Calculated properties

ε-Co₃N by HSEsol → largest spin moment on one atom 1.466 μB
SnFeAgSe₄ (Imma), +2% biaxial strain in the (001) plane by HSEsol → largest spin moment on one atom 1.388 μB
VPbF₆ (R3̄m) by revTPSS → largest spin moment on one atom 0.933 μB
CuSrF₄ (I4₁/a) by r2SCAN → largest spin moment on one atom 0.758 μB
MnGe4S5 (I4), spins alternating (101) planes by r2SCAN → largest spin moment on one atom 4.205 μB
Mo2VSe2Te4 (P3m1) by r²SCAN+rVV10 → largest spin moment on one atom 1.272 μB
PuNa₃O₄ (Fmmm), +3.6% biaxial strain in the (001) plane, other dimensions held by PBE0 → largest spin moment on one atom 2.751 μB, energy relative to the unstrained cell 15.61 meV/atom, mean in-plane stress, positive in tension 4.888 GPa
MnZnAsO (P4/nmm), spins up-up-down-down by SOGGA → largest spin moment on one atom 3.721 μB, energy relative to the parallel start 0.134 meV per Mn atom